Calculated properties

r²SCAN+rVV10 predicts that the Mössbauer signal from 197Au nuclei in AuPd3Te8 [C2/m] has an Au quadrupole splitting of 0.99 mm/s, an electric field gradient V_zz at Au of 8.91 ×10²¹ V/m² and a gold electric field gradient (EFG) asymmetry parameter of 0.54.
hybrid DFT (HSE06) gives Bi2TbK3Te6 [C2/m] (remark: 4f levels left out) a computed band gap with SOC of 1.53 eV and a computed direct gap E_g,dir with spin-orbit coupling included of 1.71 eV.
r²SCAN+rVV10 gives Bi2IrY6 [P-62m] an electric field gradient V_zz at Ir of 22.2 ×10²¹ V/m², an iridium electric field gradient (EFG) asymmetry parameter of 0.00, an unsigned quadrupole coupling constant (QCC) of Ir of 437 MHz and a highest-frequency Ir NQR line of 219 MHz.
r²SCAN+rVV10 predicts that the 197Au Mössbauer spectrum of RbAuGeSe3 [C2/m] has an Au quadrupole splitting of -5.41 mm/s, an electric field gradient V_zz at Au of -51.0 ×10²¹ V/m² and a gold electric field gradient (EFG) asymmetry parameter of 0.03.